Simulation summary

[DFT (r2SCAN)] intermetallic Mn3Pd5Sn2 (space group R-3m, #166): net spin moment = 0.86 Bohr magnetons per atom
[DFT (r2SCAN)] hafnium zirconium carbide (HfZrC) (space group Imma, #74): net spin moment = 0.00 Bohr magnetons per atom
[DFT (r2SCAN)] Ca8As5Br (space group I-4, #82): net spin moment = 0.00 Bohr magnetons per atom
[DFT (r2SCAN)] MgBeSi2As4 (space group I-4, #82): net spin moment = 0.00 Bohr magnetons per atom
[DFT (r2SCAN)] Ca3Ir2Ga2 (space group Pbcm): net spin moment = 0.00 Bohr magnetons per atom
[DFT (r2SCAN)] γ2′-AuCd: net spin moment = 0.00 Bohr magnetons per atom
[DFT (r2SCAN)] double perovskite La2MgTiO6: net spin moment = 0.00 Bohr magnetons per atom
[DFT (r2SCAN)] Ba2(O2)F2 (space group C2/m, #12): net spin moment = 0.00 Bohr magnetons per atom
[DFT (r2SCAN)] magnesium chromium oxide (Mg3CrO6) (space group R-3, #148): net spin moment = 0.00 Bohr magnetons per atom
[r2SCAN+rVV10] CuCd2InSe4 (space group I-42m): net spin moment = 0.00 Bohr magnetons per atom
[DFT (r2SCAN)] PbO2 (space group I-42d): net spin moment = 0.00 Bohr magnetons per atom
[DFT (r2SCAN)] Pd4AuBi (space group P4/mmm): net spin moment = 0.00 Bohr magnetons per atom